Simulation summary

Compound & Space group & Theory & Magnetic moment per atom [μ_B/atom] \\
\hline
SrPd$_{5}$Sn$_{3}$ & Cmcm & r2SCAN & 0.0 \\
LiZn$_{2}$Ga & Fm$\bar{3}$m & r2SCAN & 0.0 \\
TlWCl$_{6}$ & Cm & r2SCAN & 0.0 \\
Sc$_{4}$N$_{2}$S$_{3}$ & C2/m & r2SCAN & 0.0 \\